DFT-PBEsol run on YGeTaO6 (#149) finished: atomic volume = 12.1 A^3/atom
BEEF-vdW run on H2Mg2O3 (P-3m1) finished: heat of formation = -2.04 eV/atom
GW (G0W0@r2SCAN) run on CuAuAl2S4 (I-4), at 2 GPa finished: calculated band gap Eg = 2.29 eV
MACE-MPA-0 (machine-learned potential) run on InAuSn (#139) finished: atomic volume = 24.2 A^3/atom
DFT-r2SCAN run on K2CaTa2O7 (I4/mmm) (remark: doubtful) finished: directionally averaged hole effective mass (harmonic mean) = 2.007 m_e
rev-vdW-DF2+SOC run on MnFeGe (#59), at 2 GPa finished: near-Fermi-level density of states (DOS, window half-width ≈ 0.2 eV) = 0.612 states/eV per atom, maximum site-projected spin moment = 2.793 μB, maximum absolute m_orb over all atomic sites = 0.064 μB
optPBE-vdW run on Cu2Pd5 (#12) finished: near-Fermi-level density of states (DOS, window half-width ≈ 0.2 eV) = 1.209 states/eV per atom
rMS-RPBEl run on U2Co2Ga (#127) (remark: doubtful: it includes the strain energy of another functional's geometry) finished: heat of formation = -0.17 eV/atom
DFT-r2SCAN run on HgGe3C2 (#156), on the lattice of PbGe3C2 finished: calculated band gap Eg = 0.00 eV
PET-MAD-S 1.6 (machine-learned potential) run on CaAg2S2 (#164), at 5 GPa finished: atomic volume = 19.4 A^3/atom
r2SCAN+rVV10 run on Hf2PtSi2 (#12) finished: near-Fermi-level density of states (DOS, window half-width ≈ 0.2 eV) = 0.412 states/eV per atom
DFT-r2SCAN run on PtIn2GeO6 (#146), +2.4% uniaxial strain along [0001] finished: average Poisson strain = -0.729 %
HISS run on Pd6SbTe2 (I4mm), at 10 GPa finished: near-Fermi-level density of states (DOS, window half-width ≈ 0.2 eV) = 0.304 states/eV per atom
DFT-PBEsol run on Nb3Pd (Pm-3n) (remark: without LO-TO splitting) finished: highest Γ-point phonon frequency = 242 cm-1
sX-LDA run on HfMoNb (#156) (remark: doubtful: it includes the strain energy of another functional's geometry) finished: ΔE relative to P4/nmm = 28.83 meV atom⁻¹
DFT-r2SCAN run on Zr2CoSb (#11) finished: Debye characteristic temperature from elastic data = 351.9 K
TM run on BiNiO3 (#167) (remark: doubtful: it includes the strain energy of another functional's geometry) finished: heat of formation = -1.12 eV/atom
MACE-MPA-0 (machine-learned potential) run on Sc3Sb2Te (#194) finished: C44 = 56.04 GPa, polycrystalline Poisson's ratio ν (Hill average) = 0.237, polycrystalline longitudinal sound velocity = 4.609 km s⁻¹, aggregate shear-wave velocity VS = 2.706 km s⁻¹, Debye characteristic temperature from elastic data = 302.8 K
optB86b-vdW run on Ta4Mn (#87) finished: near-Fermi-level density of states (DOS, window half-width ≈ 0.2 eV) = 0.848 states/eV per atom
DFT (LDA) run on Au6InSb (#25), +3% uniaxial strain along [100] (remark: doubtful: the k-mesh, or the interpolation on it, may be too coarse) finished: near-Fermi-level density of states (DOS, window half-width ≈ 0.2 eV) = 0.314 states/eV per atom
SCAN run on Ga3AlPAs3 (#25), +3% uniaxial strain along [100] finished: atomic volume = 22.5 A^3/atom
WC run on 21R-SiC (#160) finished: calculated direct gap Eg,dir = 2.874 eV [measured: SiC (cubic, F-43m): smallest direct gap 6.0 eV (300 K)]
DFT-r2SCAN run on BaTiO3 (#221), on the lattice of BaTaO3 finished: GH = 94.58 GPa, aggregate Young's modulus Y (VRH) = 227.9 GPa, C11 = 222.5 GPa, C12 = 81.67 GPa, C44 = 115.2 GPa [measured: unstrained BaTiO3 (cubic, Pm-3m): Young's modulus 120 GPa (ceramic, above Tc), C11 214 GPa, C12 140 GPa, C44 119 GPa; unstrained BaTiO3 (tetragonal, P4mm): shear modulus 67 GPa (polycrystal, 293 K)]
PET-OMat-S (machine-learned potential) run on Ru5Co7 (#156) (remark: without LO-TO splitting) finished: highest Γ-point phonon frequency = 274 cm-1